Computed values

Crystal; Space group; Theory; Remark; net magnetization [μB/atom]
orthorhombic SiH2I2; Fmm2; r2SCAN+rVV10; -; 0.00
tetragonal LaRh2Si2N; I4/mmm; r2SCAN; -; 0.00
rhombohedral neodymium oxide bromide (NdOBr); R-3m; r2SCAN+rVV10; 4f moments left out; 0.00
orthorhombic LiCa2IrN2; Pmmm; r2SCAN; -; 0.00
monoclinic CsAcGeSe4; P21; r2SCAN; -; 0.00
rhombohedral Y2CoAlO6; R-3; r2SCAN+U; -; 0.00
CaMg3Zn2As4; P-3m1; r2SCAN; -; 0.00
hexagonal KIn2C4; P6/mmm; r2SCAN+rVV10; -; 0.00
orthorhombic Tc6RuRh; Pmm2; r2SCAN; -; 0.00
Cs14Zr7AsF39; P3; r2SCAN; -; 0.00
cubic BaSrTiSnO6; F-43m; r2SCAN+rVV10; -; 0.00
monoclinic PmTaO4; P21/c; r2SCAN; 4f moments left out; 0.00
tetragonal BaRh2P2; I4/mmm; optB86b-vdW; -; 0.00
tetragonal LaNi2Si2; I4/mmm; r2SCAN; -; 0.00
trigonal LiCdInS2; P3m1; HSE06; -; 0.00
trigonal NaVTeO6; P3; r2SCAN+rVV10; -; 0.00
trigonal RhAuBi2; P-3m1; r2SCAN; -; 0.00
Li3ScSb2; P-3m1; r2SCAN; -; 0.00
CuAlBr4; P-42c; HSE06+D3; -; 0.00
rhombohedral Bi2Te2S; R-3m; HSE06+D3; -; 0.00
ScAlO3; R3c; PBEsol; -; 0.00
orthorhombic MgZnAl; Amm2; r2SCAN; -; 0.00
hexagonal Sc2NbVN4; P-6m2; r2SCAN+rVV10; -; 0.00
Hg(IO3)2; P3; PBEsol; -; 0.00
monoclinic PbBeSiO4; Cm; r2SCAN; -; 0.00
rhombohedral Na3Ag3Sb2; R-3m; r2SCAN+rVV10; -; 0.00
tetragonal Li2PdAu; I-4m2; r2SCAN; -; 0.00
AlVO4; Fd-3m; r2SCAN; -; 0.00
monoclinic TiGeTe6; C2/m; r2SCAN+rVV10; -; 0.00
hexagonal KLi2Pd3; P6/mmm; r2SCAN; -; 0.00
tetragonal LiLaSbAs; P4/nmm; r2SCAN; -; 0.00
orthorhombic Y2Mo3Sn4; Immm; r2SCAN; -; 0.00